Simulation summary

When CsCuMnSe₂ [Cmme] is calculated with r2SCAN+rVV10, the electron effective mass is 0.58 mₑ.

When CrSbO5 [C2/c] is calculated with r2SCAN+U, the electron effective mass is 4.30 mₑ.

We ran r2SCAN+rVV10 on Cs₅AsS₄Cl₂ [Amm2] and found that its electron effective mass is 1.60 mₑ.

We ran DFT-r2SCAN on Rb₃PO₄ [Pnma] and found that its electron effective mass is 0.53 mₑ.

We ran r2SCAN+U on KMn(SO₄)₂ [P-1] and found that its electron effective mass is 10.00 mₑ.

When KUSi₂O₇ [P4/mbm] is calculated with r2SCAN+U, the electron effective mass is 4.00 mₑ.

We ran DFT-r2SCAN on Rb₃YNb₂O₈ [P-3m1] and found that its electron effective mass is 1.10 mₑ.

When Y3MnGaS7 [P63] is calculated with DFT-r2SCAN, the electron effective mass is 2.10 mₑ.

We ran r2SCAN+rVV10 on LiTeO2Cl [P21/m] and found that its electron effective mass is 0.98 mₑ.

We ran r2SCAN+U on Rb₂CoO₃ [Cmce] and found that its electron effective mass is 23.00 mₑ.

We ran r2SCAN+rVV10 on C₁₅H₁₂Br₂O₃ [P-1] and found that its electron effective mass is 46.00 mₑ.

When C₁₀H₅ClF₂N₂OS [P-1] is calculated with r2SCAN+rVV10, the electron effective mass is 6.30 mₑ.